crystal & symmetry & system & functional & remark & result & measured \\
\hline
trigonal TaWTi$_2$C$_4$ & P3m1 & constrained to the TaWMo$_2$C$_4$ lattice & r²SCAN & - & density of states within about 0.2 eV of the Fermi energy 0.510 states/eV per atom & - \\
rhombohedral Ge$_3$Pb$_3$C$_2$ & R3m & - & BEEF-vdW & - & density of states within about 0.2 eV of the Fermi energy 0.266 states/eV per atom & - \\
tetragonal La$_4$Ag$_3$Zn & P4/mmm & under an applied pressure of 8 GPa & rev-vdW-DF2 & - & density of states within about 0.2 eV of the Fermi energy 0.996 states/eV per atom & - \\
cubic Zr$_3$Pd & Pm$\bar{3}$n & - & mBEEF & - & density of states within about 0.2 eV of the Fermi energy 1.167 states/eV per atom & - \\
tetragonal MoAu$_2$Ag & P4/mmm & - & HSE & - & density of states within about 0.2 eV of the Fermi energy 0.473 states/eV per atom; ⟨v$_F$⟩ 5.125 10⁵ m/s & - \\
tetragonal iridium(IV) oxide & P4$_2$/mnm & uniaxial strain ∥ [110]: -1% & r²SCAN & - & density of states within about 0.2 eV of the Fermi energy 0.473 states/eV per atom; Drude plasma energy ħω_p averaged over directions 3.917 eV; directionally averaged resistivity–mean free path product 11.97 10⁻¹⁶ Ω m²; total energy per atom referenced to zero strain 1.578 meV atom⁻¹; applied uniaxial stress (σ > 0 for tension) -4.894 GPa & - \\
rhombohedral GdYIr$_3$Ga & R3m & - & PBEsol+U & - & density of states within about 0.2 eV of the Fermi energy 0.556 states/eV per atom; spin polarization around the Fermi energy 2.85 %; largest local magnetic moment (spin contribution) 6.919 μ_B & - \\
Hf3Se2 & I4/mmm & +1.5% uniaxial strain along [110], other dimensions held & optB88-vdW & - & density of states within about 0.2 eV of the Fermi energy 0.328 states/eV per atom & - \\
hexagonal tantalum(III) nitride & P$\bar{6}$2m & +1.6% biaxial strain parallel to (0001), zero out-of-plane strain & TM & - & density of states within about 0.2 eV of the Fermi energy 0.097 states/eV per atom; total energy per atom referenced to zero strain 13.21 meV atom⁻¹; avg. in-plane stress (+ = tension) 11.55 GPa & - \\
orthorhombic LaYCu$_2$ & Amm2 & constrained to the LaYPd$_2$ lattice & r²SCAN & - & density of states within about 0.2 eV of the Fermi energy 0.807 states/eV per atom; ⟨v$_F$⟩ 2.943 10⁵ m/s; Drude plasma energy ħω_p averaged over directions 3.253 eV; directionally averaged resistivity–mean free path product 17.80 10⁻¹⁶ Ω m² & - \\
monoclinic IrIn$_2$ & C2/m & - & vdW-DF2 & - & density of states within about 0.2 eV of the Fermi energy 0.531 states/eV per atom & - \\
hexagonal Y$_3$NiZn$_2$Al$_3$ & P$\bar{6}$2m & - & vdW-DF-cx & - & density of states within about 0.2 eV of the Fermi energy 0.672 states/eV per atom & - \\
cubic perovskite strontium ferrate(IV) & Pm$\bar{3}$m & uniaxially strained by +4.5% along [001], zero transverse strain & WC & - & density of states within about 0.2 eV of the Fermi energy 0.231 states/eV per atom; spin polarization around the Fermi energy -25.73 %; largest local magnetic moment (spin contribution) 2.813 μ_B & unstrained SrFeO3 (perovskite, Pm-3m): ordered moment 2.7 μB (for Fe, 77 K, helical spin structure) \\
orthorhombic Sr$_2$MnO$_3$ & Immm & - & PBEsol+SOC & - & density of states within about 0.2 eV of the Fermi energy 0.179 states/eV per atom; largest local magnetic moment (spin contribution) 3.192 μ_B; largest orbital moment magnitude on any atom 0.022 μ_B & - \\
MoNbCSn & P-3m1 & - & rev-vdW-DF2 & - & density of states within about 0.2 eV of the Fermi energy 0.574 states/eV per atom & - \\
orthorhombic NbSi$_4$C$_2$Ge$_3$ & Imm2 & - & r²SCAN & - & density of states within about 0.2 eV of the Fermi energy 0.403 states/eV per atom & - \\
cubic Li$_3$Tl & Fm$\bar{3}$m & under an applied pressure of 1.5 GPa & SCAN & - & density of states within about 0.2 eV of the Fermi energy 0.350 states/eV per atom; ⟨v$_F$⟩ 9.247 10⁵ m/s & - \\
orthorhombic LaCo$_3$Pd$_2$ & Cmmm & uniaxial strain ∥ [010]: -2% & GGA-PBEsol & - & density of states within about 0.2 eV of the Fermi energy 1.014 states/eV per atom; spin polarization around the Fermi energy -65.24 %; largest local magnetic moment (spin contribution) 1.567 μ_B; total energy per atom referenced to zero strain 3.424 meV atom⁻¹; applied uniaxial stress (σ > 0 for tension) -3.395 GPa & - \\
cubic GdMnCo$_4$ & F$\bar{4}$3m & - & r²SCAN & not the ground state & density of states within about 0.2 eV of the Fermi energy 1.055 states/eV per atom; spin polarization around the Fermi energy -68.55 %; largest local magnetic moment (spin contribution) 6.809 μ_B & - \\
tetragonal Rh$_3$PtAl$_4$ & P4/mmm & - & WC & - & density of states within about 0.2 eV of the Fermi energy 0.437 states/eV per atom & - \\
trigonal Co$_2$GaGe$_2$ & P$\bar{3}$m1 & - & GGA-PBEsol & - & density of states within about 0.2 eV of the Fermi energy 0.329 states/eV per atom; Voigt–Reuss–Hill shear modulus 65.88 GPa; isotropic Young's modulus in the Voigt–Reuss–Hill (VRH) scheme 173.2 GPa; C$_{11}$ 223.8 GPa; C$_{12}$ 101.3 GPa; C$_{13}$ 109.8 GPa & - \\
tetragonal Ti$_3$FeAl$_4$ & P4/mmm & - & vdW-DF-C09 & - & density of states within about 0.2 eV of the Fermi energy 0.943 states/eV per atom & - \\
monoclinic Sr$_2$Cd$_4$AlInSi$_2$ & C2 & under an applied pressure of 1.5 GPa & HISS & - & density of states within about 0.2 eV of the Fermi energy 0.183 states/eV per atom & - \\
cubic MnFe$_5$ & F$\bar{4}$3m & under an applied pressure of 5 GPa & r²SCAN & - & density of states within about 0.2 eV of the Fermi energy 0.393 states/eV per atom; spin polarization around the Fermi energy 52.23 %; largest local magnetic moment (spin contribution) 3.570 μ_B & - \\